DFT results

## AlGa2P3Si3 (Cm)
BEEF-vdW results
volume: 21 A^3/atom

## β-Al9Mn3Si
LDA results
remark: doubtful: it includes the strain energy of another functional's geometry
heat of formation: -0.3 eV/atom

## Mn2SiW (110) (Fm-3m), 8.1 Å thin film
HSE06 results
remark: doubtful: it includes the strain energy of another functional's geometry
surface energy: 2.1 J m⁻²

## SbSe4Sn2 (100) (Fdd2), 3.5 Å thin film
PBEsol results
surface energy: 0.3 J m⁻²

## As2Ga2In5P5 (Cm)
AK13 results
computed widest DOS gap near the Fermi level EF: 0.972 eV
computed occupied-unoccupied gap: 0.972 eV

## Co3Ge2 (R-3m), (10-11) surface, 4.2 Å film
PBEsol+DMFT results
maximum long-time d-shell magnetic moment in the paramagnetic phase: 0.944 μ_B
max. instantaneous d moment: 1.618 μ_B
m*/m_band: 2.285

## B2CLu (Pbam), N-for-C substitution (N_{C}), site fraction 1/8
r²SCAN results
electronic DOS in a window of about ±0.4 eV centered on the Fermi energy: 0.180 states/eV per atom

## Ga2GeMgN4 (I-42m), S-for-N substitution (S_{N}), 12.5% S substitution
r²SCAN results
remark: doubtful: the cells may differ in a second way, such as a distortion that only some of them made, so their differences needn't come from the stated change
mean dopant-site bond length (CN = 4): 2.334 angstrom

## CoPtZr4 (101) (P4/mcc), 6.2 Å thin film
HSE06 results
electronic DOS in a window of about ±0.2 eV centered on the Fermi energy: 0.615 states/eV per atom

## As3Ga7P3Sb (Cm), neutral vacancy on the Ga sublattice (V_{Ga}) (site 6 of 7), supercell size: 42 atoms
r²SCAN results
remark: doubtful
M_tot per cell: 0.250 μ_B
largest atomic spin magnetic moment: 0.105 μ_B

## corundum-type divanadium trioxide, Mg-for-vanadium substitution (Mg_{V}), site fraction 1/16
HSE06 results
largest atomic spin magnetic moment: 1.900 μ_B

## gamma-InSe (R3m), Rh substituting for Se (site 2 of 2), 1 in 14
LDA results
computed widest DOS gap near the Fermi level EF: 0.537 eV
computed occupied-unoccupied gap: 0.000 eV
observed: undoped InSe (γ, R3m): band gap = 1.25 eV (single crystal, 298 K, PL peak energy, exfoliated multilayer flake about 20 nm thick, photoluminescence)

## AlMo4Nb2Ti (10-10) (R-3m), 5.2 Å thin film
r²SCAN results
electronic DOS in a window of about ±0.2 eV centered on the Fermi energy: 1.024 states/eV per atom

## C4HfSi2Ta (P3m1), N-for-C substitution (N_{C}) (next to 3 Hf and 1 Ta), 25% N substitution
vdW-DF3-opt2 results
electronic DOS in a window of about ±0.4 eV centered on the Fermi energy: 0.259 states/eV per atom

## Ag3Sc3Se2Te4 (C2/m)
SCAN+rVV10 results
volume: 24 A^3/atom

## ZrTiC (C2/m)
r²SCAN results
volume: 15 A^3/atom

## elemental ruthenium (11-20) (R-3m), 4.0 Å thin film
HSE06 results
remark: doubtful: it includes the strain energy of another functional's geometry
surface energy: 3.4 J m⁻²

## Al7Ca3Mg2 (100) (C2/m), 4.6 Å thin film
HSE03 results
remark: doubtful
electronic DOS in a window of about ±0.2 eV centered on the Fermi energy: 0.455 states/eV per atom

## MgO2Zn (P3m1), In-for-Zn substitution (In_{Zn}), site fraction 1/9
r²SCAN results
a-axis length: 3.285 angstrom
c-axis lattice parameter: 5.191 angstrom
mean dopant-site bond length (CN = 4): 2.106 angstrom
atomic volume change ΔΩ/Ω0: 2.566 %

## HfPt4Se10 (P-3m1), neutral vacancy on the Se sublattice (V_{Se}) (site 3 of 5), supercell size: 45 atoms
r²SCAN+D3(BJ) results
average outward displacement of the defect's nearest neighbors: 0.001 angstrom
largest atomic shift in the host crystal: 0.137 angstrom

## N3Ti2Zr (P-3m1)
HSE06 results
electronic DOS in a window of about ±0.4 eV centered on the Fermi energy: 0.307 states/eV per atom

## CHfInNb (11-20) (P-3m1), 6.4 Å thin film
PBEsol results
WF: 3.6 eV

## Rh5V (010) (Cmmm), 16.9 Å thin film
PBEsol results
WF: 4.8 eV

## Pb5S2SeTe2 (C2/m), (010) surface, 8.7 Å film
PBEsol results
electron affinity χ: 3.7 eV